Computed values

InGaZnO4 (P2/m), aluminum atom occupying a gallium lattice site paired with the oxygen self-interstitial, Ga and Zn ordered in rows, charge +1, spin 1/2, about Cs symmetry, nucleus: In with 6 O at 2.16 to 2.24 Å, 4.62 Å from the atom with the most spin; HSE06 (remark: the isotropic part lacks core polarization); isotropic ¹¹⁵In hyperfine coupling a -10.6 MHz; axial ¹¹⁵In hyperfine coupling b (A∥ = a + 2b) 0.20 MHz